Calculated properties

When the point defect Se_O in zinc aluminate spinel (space group Fd-3m) (1 out of 16) is calculated with HSE06, the calculated widest DOS gap near the Fermi level EF is 3.740 eV and the calculated E_LUMO − E_HOMO is 3.740 eV.

We ran PBEsol on Ag2BiSbSe4 (space group Imma) and found that its lowest q = 0 optical phonon frequency ν_opt (minus sign if imaginary) is 30.23 cm^-1.

We ran r2SCAN on CSi2Ge (space group Pmn2_1) and found that its volume is 15.4 Å³ per atom.

When the neutral point defect V_Te in Sr4SbTe3 (space group Pm-3m) (calculated in a cell of 32 atoms) is calculated with WC, the electronic DOS in a window of about ±0.4 eV centered on the Fermi energy is 0.404 states/eV per atom.